{"compound": "Bi2YO4Cl", "space_group": "No. 123", "method": "PBE", "remark": "doubtful", "hole effective mass (harmonic mean over directions) [m_0]": 1.038}
{"compound": "SnGeSi2O8", "space_group": "Pm", "system": "+0.75% biaxial strain in the (001) plane", "method": "r2SCAN+D3(BJ)-ATM", "hole effective mass (harmonic mean over directions) [m_0]": 1.369, "energy difference ΔE with respect to the unstrained lattice [meV atom⁻¹]": 1.359, "⟨σ∥⟩ (tension positive) [GPa]": 3.161}